- LuScO4 [Cm]: GGA-PBEsol mean Sc-site bond distance (CN = 7) 2.185 Å